According to DFT (r2SCAN), a Zn atom (bonded to 4 O; 3.58 Å from the defect) at an O vacancy holding one H (charge -1; as H on metal; the missing O was bonded to 2 Ga and 1 Zn; nearest metals Ga at 1.6 Å, Zn at 1.6 Å, Ga at 1.9 Å, Zn at 3.6 Å and Ga at 3.8 Å) in a-InGaZnO4 (remark: such values missed their lab check; a learned potential made the glass; metals trap two of the electrons, and in HSE06 such forms are almost never as stable as charge +1; includes a lasting rearrangement of the glass) has a quadrupole coupling C_Q of ⁶⁷Zn of 27.3 MHz and a field-gradient asymmetry η of 0.79.